crystal	space group	method	result
TiRh6Zn5	Cmmm, no. 65	DFT (r2SCAN)	Ti 3d orbital occupancy per atom 2.7; mean energy of the filled titanium 3d states measured from the Fermi level -2.68 eV; Rh 4d orbital occupancy per atom 8.6; mean energy of the filled rhodium 4d states measured from the Fermi level -2.25 eV; Zn 3d orbital occupancy per atom 10; mean energy of the filled zinc 3d states measured from the Fermi level -6.84 eV
Bi3AsS6	Cmc21	r2SCAN+rVV10	S 3p orbital occupancy per atom 4.6; occupied S 3p band centre relative to the VBM -2.34 eV
TiBiSb	Fmmm, no. 69	DFT (r2SCAN)	Sb 5s orbital occupancy per atom 1.7; mean energy of the filled antimony 5s states measured from the Fermi level -9.55 eV; Sb 5p orbital occupancy per atom 3.5; mean energy of the filled antimony 5p states measured from the Fermi level -3.23 eV
SnB4S7	Pmn2_1, no. 31	DFT (r2SCAN)	Sn 5s orbital occupancy per atom 1.9; occupied Sn 5s band centre relative to the VBM -5.08 eV; Sn 5p orbital occupancy per atom 1.6; B 2p orbital occupancy per atom 2.3; S 3p orbital occupancy per atom 4.3; occupied S 3p band centre relative to the VBM -3.68 eV